{"formula": "wurtzite ZnO co-doped with Na (8.33% of cation sites) and Ga (8.33% of cation sites)", "case": "fully relaxed, single Zn₄₀Na₄Ga₄O₄₈ SQS, single domain", "xc": "DFT-HSE06", "remark": "the same calculation in r2SCAN+rVV10 missed its lab check", "piezoelectric charge coefficient (d33) [pm/V]": 11.2, "piezoelectric charge coefficient (d31) [pm/V]": -5.1, "piezoelectric charge coefficient (d15) [pm/V]": -9.9, "d33,f of a substrate-clamped film along the c axis [pm/V]": 6.10}
{"formula": "ferroelectric orthorhombic (Pca2_1) Hf₀.₂₅Zr₀.₇₅O₂ with 3.12% uncompensated oxygen vacancies (per O site)", "case": "fully relaxed (zero stress), one Zr₂₄Hf₈O₆₂ SQS realization, single ferroelectric domain, Voigt axes 1 ∥ long lattice vector and 3 ∥ P counted from fluorite", "xc": "DFT (LDA)", "remark": "not checked against measurements", "piezoelectric charge coefficient (d33) [pm/V]": -5.2, "piezoelectric charge coefficient (d31) [pm/V]": -0.2, "piezoelectric charge coefficient (d32) [pm/V]": -2.3, "piezoelectric charge coefficient (d15) [pm/V]": -1.9, "piezoelectric charge coefficient (d24) [pm/V]": 8.5, "d33,f of a substrate-clamped film along the c axis [pm/V]": -6.17}
{"formula": "wurtzite GaN co-doped with Mg (12.5% of cation sites) and Hf (12.5% of cation sites)", "case": "fully relaxed, single Ga₃₆Mg₆Hf₆N₄₈ SQS, single domain", "xc": "DFT-HSE06", "remark": "the same calculation in r2SCAN+rVV10 missed its lab check", "piezoelectric charge coefficient (d33) [pm/V]": 8.0, "piezoelectric charge coefficient (d31) [pm/V]": -3.2, "piezoelectric charge coefficient (d15) [pm/V]": -2.9, "d33,f of a substrate-clamped film along the c axis [pm/V]": 5.49}
{"formula": "polar orthorhombic (Pca2_1) ZrO₂, Ga on 6.25% of cation sites, Sc on 6.25% of cation sites, compensating O vacancies on 3.12% of O sites", "case": "fully relaxed (zero stress), one Zr₂₈Ga₂Sc₂O₆₂ SQS realization, single ferroelectric domain, Voigt axes 1 ∥ long lattice vector and 3 ∥ P counted from fluorite", "xc": "DFT-HSE06", "remark": "not checked against measurements; the polar phase is strongly distorted; uncertain, as one strain is very soft; functionals disagree widely", "piezoelectric charge coefficient (d33) [pm/V]": -1.2}
{"formula": "polar orthorhombic (Pca21) HfO2 with Te on 6.25% of the cation sites", "case": "stress-free, one quasi-random Hf30Te2O64 cell, single domain, axis 1 the long one and 3 along the polarization as counted from fluorite", "xc": "DFT-r2SCAN", "remark": "not checked against measurements", "piezoelectric charge coefficient (d33) [pm/V]": -0.8, "piezoelectric charge coefficient (d31) [pm/V]": -4.3, "piezoelectric charge coefficient (d32) [pm/V]": -1.3, "piezoelectric charge coefficient (d15) [pm/V]": -3.4, "piezoelectric charge coefficient (d24) [pm/V]": 6.4, "d33,f of a substrate-clamped film along the c axis [pm/V]": -2.42}
{"formula": "wurtzite AlN co-doped with Mg (12.5% of cation sites) and Mo (4.17% of cation sites)", "case": "fully relaxed, single Al₄₀Mg₆Mo₂N₄₈ SQS, single domain", "xc": "DFT-r2SCAN", "remark": "the same calculation in r2SCAN+rVV10 missed its lab check", "piezoelectric charge coefficient (d33) [pm/V]": 8.3, "piezoelectric charge coefficient (d31) [pm/V]": -3.0, "piezoelectric charge coefficient (d15) [pm/V]": -2.3, "d33,f of a substrate-clamped film along the c axis [pm/V]": 6.09}
{"formula": "w-ZnO with 4.17% Ti and 4.17% compensating vacancies on the cation sublattice", "case": "fully relaxed, single Zn₄₄Ti₂O₄₈ SQS, single domain", "xc": "DFT-r2SCAN", "remark": "the same calculation in r2SCAN+rVV10 missed its lab check", "piezoelectric charge coefficient (d33) [pm/V]": 14.0, "piezoelectric charge coefficient (d31) [pm/V]": -6.7, "piezoelectric charge coefficient (d15) [pm/V]": -12.5, "d33,f of a substrate-clamped film along the c axis [pm/V]": 7.11}
{"formula": "polar o-HfO₂ co-doped on the cation sublattice with In (6.25%) and Nb (6.25%)", "case": "fully relaxed (zero stress), one Hf₂₈In₂Nb₂O₆₄ SQS realization, single ferroelectric domain, Voigt axes 1 ∥ long lattice vector and 3 ∥ P counted from fluorite", "xc": "DFT-r2SCAN", "remark": "not checked against measurements", "piezoelectric charge coefficient (d33) [pm/V]": -1.6, "piezoelectric charge coefficient (d31) [pm/V]": -5.3, "piezoelectric charge coefficient (d32) [pm/V]": -1.5, "piezoelectric charge coefficient (d15) [pm/V]": -4.0, "piezoelectric charge coefficient (d24) [pm/V]": 7.0, "d33,f of a substrate-clamped film along the c axis [pm/V]": -3.38}
{"formula": "polar Pca2₁ phase of HfO₂ with 12.5 cat.% Sc and F on 6.25% of anion sites", "case": "fully relaxed (zero stress), one Hf₂₈Sc₄O₆₀F₄ SQS realization, single ferroelectric domain, Voigt axes 1 ∥ long lattice vector and 3 ∥ P counted from fluorite", "xc": "r2SCAN+rVV10", "remark": "not checked against measurements", "piezoelectric charge coefficient (d33) [pm/V]": -1.6, "piezoelectric charge coefficient (d31) [pm/V]": -2.5, "piezoelectric charge coefficient (d32) [pm/V]": -2.0, "piezoelectric charge coefficient (d15) [pm/V]": -2.8, "piezoelectric charge coefficient (d24) [pm/V]": 5.6, "d33,f of a substrate-clamped film along the c axis [pm/V]": -2.98}
{"formula": "polar orthorhombic (Pca21) Hf0.5Zr0.5O2 with Cr on 12.5% of the cation sites and compensating vacancies on 3.12% of the O sites", "case": "stress-free, one quasi-random Hf14Zr14Cr4O62 cell, single domain, axis 1 the long one and 3 along the polarization as counted from fluorite", "xc": "DFT (LDA)", "remark": "not checked against measurements", "piezoelectric charge coefficient (d33) [pm/V]": -5.2, "piezoelectric charge coefficient (d31) [pm/V]": -0.3, "piezoelectric charge coefficient (d32) [pm/V]": -1.6, "piezoelectric charge coefficient (d15) [pm/V]": -0.3, "piezoelectric charge coefficient (d24) [pm/V]": 7.4, "d33,f of a substrate-clamped film along the c axis [pm/V]": -5.87}
{"formula": "wurtzite AlN co-doped with Mg (4.17% of cation sites) and Ti (4.17% of cation sites)", "case": "fully relaxed, single Al₄₄Mg₂Ti₂N₄₈ SQS, single domain", "xc": "DFT (LDA)", "remark": "the same calculation in r2SCAN+rVV10 missed its lab check", "piezoelectric charge coefficient (d33) [pm/V]": 7.3, "piezoelectric charge coefficient (d31) [pm/V]": -2.9, "piezoelectric charge coefficient (d15) [pm/V]": -3.0, "d33,f of a substrate-clamped film along the c axis [pm/V]": 5.25}
{"formula": "wurtzite AlN with Nd on 16.7% of the cation sites", "case": "stress-free, one quasi-random Al40Nd8N48 cell, single domain", "xc": "DFT-PBEsol", "remark": "the same calculation in r2SCAN+rVV10 missed its lab check", "piezoelectric charge coefficient (d33) [pm/V]": 8.0, "piezoelectric charge coefficient (d31) [pm/V]": -3.7, "piezoelectric charge coefficient (d15) [pm/V]": -6.3, "d33,f of a substrate-clamped film along the c axis [pm/V]": 5.16}
{"formula": "wurtzite AlN co-doped with B (4.17% of cation sites) and Lu (4.17% of cation sites)", "case": "fully relaxed, single Al₄₄B₂Lu₂N₄₈ SQS, single domain", "xc": "DFT (LDA)", "remark": "the same calculation in r2SCAN+rVV10 missed its lab check", "piezoelectric charge coefficient (d33) [pm/V]": 6.5, "piezoelectric charge coefficient (d31) [pm/V]": -2.7, "piezoelectric charge coefficient (d15) [pm/V]": -3.2, "d33,f of a substrate-clamped film along the c axis [pm/V]": 4.64}
{"formula": "wurtzite AlN co-doped with Ca (4.17% of cation sites) and Ti (4.17% of cation sites)", "case": "fully relaxed, single Al₄₄Ca₂Ti₂N₄₈ SQS, single domain", "xc": "DFT-PBEsol", "remark": "the same calculation in r2SCAN+rVV10 missed its lab check", "piezoelectric charge coefficient (d33) [pm/V]": 7.8, "piezoelectric charge coefficient (d31) [pm/V]": -3.1, "piezoelectric charge coefficient (d15) [pm/V]": -3.3, "d33,f of a substrate-clamped film along the c axis [pm/V]": 5.53}
{"formula": "wurtzite AlN co-doped with Zn (12.5% of cation sites) and Hf (12.5% of cation sites)", "case": "fully relaxed, single Al₃₆Zn₆Hf₆N₄₈ SQS, single domain", "xc": "DFT (LDA)", "remark": "the same calculation in r2SCAN+rVV10 missed its lab check", "piezoelectric charge coefficient (d33) [pm/V]": 14.9, "piezoelectric charge coefficient (d31) [pm/V]": -5.6, "piezoelectric charge coefficient (d15) [pm/V]": -3.3, "d33,f of a substrate-clamped film along the c axis [pm/V]": 9.33}
{"formula": "polar orthorhombic (Pca2_1) Hf₀.₅Zr₀.₅O₂, Al on 6.25% of cation sites, Sc on 6.25% of cation sites, compensating O vacancies on 3.12% of O sites", "case": "fully relaxed (zero stress), one Hf₁₄Zr₁₄Al₂Sc₂O₆₂ SQS realization, single ferroelectric domain, Voigt axes 1 ∥ long lattice vector and 3 ∥ P counted from fluorite", "xc": "DFT-HSE06", "remark": "not checked against measurements; a more distorted form of the stress-free polar phase is lower; uncertain, as one strain is very soft", "piezoelectric charge coefficient (d33) [pm/V]": -4.3, "piezoelectric charge coefficient (d31) [pm/V]": 0.8, "piezoelectric charge coefficient (d32) [pm/V]": -8.8, "piezoelectric charge coefficient (d15) [pm/V]": 2.2, "piezoelectric charge coefficient (d24) [pm/V]": 26.8}